{"compound": "asymmetric 21.8° grain boundary (1 -5 3)/(1 -17 5) (Σ21) in CsCl-type IrAl", "method": "PBEsol", "remark": "not checked against measurements", "specific grain boundary energy [J m⁻²]": 1.6}
{"compound": "asymmetric 70.5° tilt grain boundary about [110], (0 0 1)/(-2 2 1) in bcc Mo", "method": "r²SCAN", "remark": "not checked against measurements", "specific grain boundary energy [J m⁻²]": 1.42}
{"compound": "Σ57 (445)[1-10] symmetric tilt grain boundary in fcc Cu", "method": "r²SCAN", "remark": "this method missed its lab check; a lower structure may exist", "specific grain boundary energy [J m⁻²]": 0.587, "areal excess volume [Å]": 0.03}
{"compound": "Σ29 (423)[11-2] symmetric tilt grain boundary in fcc Au", "method": "r²SCAN", "remark": "this method missed its lab check", "specific grain boundary energy [J m⁻²]": 0.362, "areal excess volume [Å]": 0.36}
{"compound": "Σ55 (9-52)[11-2] symmetric tilt grain boundary in fcc Ir", "method": "PBEsol", "remark": "the same calculation in r2SCAN missed its lab check", "interfacial energy of the grain boundary [J m⁻²]": 2.053}
{"compound": "the Σ65 (810)[001] symmetric tilt grain boundary in fcc Rh", "method": "PBEsol", "remark": "the same calculation in r2SCAN missed its lab check", "interfacial energy of the grain boundary [J m⁻²]": 1.657}
{"compound": "the asymmetric 33.6° grain boundary (-2 -13 5)/(-3 -3 2) (Σ33) in L12 Al3Sc", "method": "RPBE", "remark": "not checked against measurements; a lower structure may exist", "specific grain boundary energy [J m⁻²]": 1.02}
{"compound": "Σ19(532) STGB with a [-111] tilt axis in bcc-Fe", "method": "RPBE", "remark": "the same calculation in r2SCAN missed its lab check; may depend on the cell's size", "interfacial energy of the grain boundary [J m⁻²]": 1.240}